Computed values

At the r²SCAN with spin–orbit coupling level, InGeF3 (space group P21) shows a r2SCAN gap with the coupling of 2.05 eV. According to r²SCAN+rVV10, PtTi2Te6 (space group P-31m) has a reflectance (450 nm) of 47 %, a reflectance (550 nm) of 41 %, a reflectance (633 nm) of 39 % and a reflectance (650 nm) of 39 %. According to r²SCAN+rVV10, C5H9N2O8Y (space group C2221, no. 20) has an energy above hull of 124 meV/atom, a cohesive energy of 4.94 eV/atom and a density of 2.04 g/cm³. According to r²SCAN+U, LaMn2O5 (space group Pbam, no. 55) has an electron effective mass of 6.30 m_e. According to r²SCAN, FrNbF6 (space group P42/mcm, no. 132) has an energy above hull of 0.0 meV/atom, a density of 4.08 g/cm³ and a formation energy with spin-orbit coupling of -3.388 eV/atom. At the r²SCAN+U shifted to the HSE06 gap level, tetragonal rutile vanadium(IV) oxide shows a refractive index at 589 nm (across c) of 3.21 and a refractive index at 589 nm (along c) of 2.93. Experiment gives VO2 (rutile, P42/mnm) a refractive index of 1.638 (film, at 1500 nm, 338 K, metallic phase, CVD at 525 °C, 0.6 L/min O2, transmittance and reflectance fit). Experiment gives VO2 (tetragonal rutile-like, P42/mnm) a refractive index of 2 (film, at 633 nm, metallic phase, above 340 K transition). According to r²SCAN, BaCuZn (space group P63/mmc) has a mean Bader charge (Ba) of 1.15 e, a mean Bader charge (Cu) of -0.71 e and a mean Bader charge (Zn) of -0.44 e. According to r²SCAN, Rh2In (space group Pnma, no. 62) has a nearest neighbours (Rh–In) of 2.71 Å and a nearest neighbours (Rh–Rh) of 2.72 Å. At the r²SCAN level, Mn2HfAl (space group Fm-3m, no. 225) shows a volume of 15.5 Å³/atom. According to r²SCAN, KAl3Ge2O9 (space group P63/mmc) has a distance to the next valence band of 0.00 eV. According to r²SCAN+U+rVV10, Tl2Mn2Cl7 (space group C2/m) has a Neel temperature of 137 K, a mean field temperature of 586 K, a Curie Weiss temperature of 390 K, a magnon bandwidth of 123 meV, a fastest magnon speed of 9.1 km/s and a slowest magnon speed of 4.0 km/s. According to r²SCAN, MnFePt2 (space group P4/mmm, no. 123) has a resistivity times mean free path along worst axis of 17.6 ×10⁻¹⁶ Ω m² and a spin polarisation of current of 0.0 %.